{"compound": "aluminum at the Σ5 [001](310) symmetrical tilt grain boundary in fcc iridium", "system": "1.07 solute atoms per nm²", "method": "DFT-r2SCAN", "remark": "this method missed its lab check", "segregation energy from its most stable site in bulk Ir (negative if bound) (most stable site) [eV]": -0.18}